Simulation summary

Crystal & Space group & System & Method & Result \\
\hline
NiPt$_8$ & I4/mmm, tetragonal & - & PBEsol & volume 14.6 Å³ per atom \\
AuCa$_5$Zn$_4$ & P4/mmm, tetragonal & Sr incorporated on the Ca sublattice (site 2 of 3), 10% Sr doping & r2SCAN & cell parameter a 3.661 Å; lattice constant c 18.37 Å; mean distance between the dopant and its 8 nearest neighbours 3.246 Å; relative change in volume per atom 1.576 % \\